Calculated properties

| Formula | Space group | Functional | Result |
|---|---|---|---|
| B<sub>8</sub>Ti<sub>3</sub>Y | P6/mmm | GGA-PBEsol | elastic stiffness constant C<sub>33</sub> 410.4 GPa; elastic stiffness constant C<sub>44</sub> 234.0 GPa; ω<sub>max</sub>(Γ) of the simulation cell 919.9 1/cm; mixing enthalpy with respect to P6/mmm YB<sub>2</sub> and P6/mmm TiB<sub>2</sub> 85.47 meV/atom; Poisson's ratio (Hill) 0.128; polycrystalline P-wave velocity 10.66 km/s |
| Si3GeSn2 | I-4m2 | DFT-LDA | elastic stiffness constant C<sub>33</sub> 114.4 GPa; elastic stiffness constant C<sub>44</sub> 54.49 GPa; Poisson's ratio (Hill) 0.241; Vickers hardness H<sub>V</sub> from an empirical formula 6.704 GPa; polycrystalline P-wave velocity 5.392 km/s; polycrystalline shear wave velocity 3.151 km/s |
| CaO<sub>6</sub>PbSe | P312 | GGA-PBEsol | elastic stiffness constant C<sub>33</sub> 107.2 GPa; elastic stiffness constant C<sub>44</sub> 37.07 GPa; Poisson's ratio (Hill) 0.303; polycrystalline P-wave velocity 5.136 km/s; polycrystalline shear wave velocity 2.730 km/s; Debye temperature Θ<sub>D</sub> from the average sound velocity 384.5 K |
| Al<sub>2</sub>Mg<sub>3</sub>Se<sub>6</sub> | R3 | GGA-PBEsol | elastic stiffness constant C<sub>33</sub> 67.56 GPa; elastic stiffness constant C<sub>44</sub> 13.96 GPa; Poisson's ratio (Hill) 0.306; polycrystalline P-wave velocity 3.900 km/s; polycrystalline shear wave velocity 2.061 km/s; Debye temperature Θ<sub>D</sub> from the average sound velocity 231.3 K |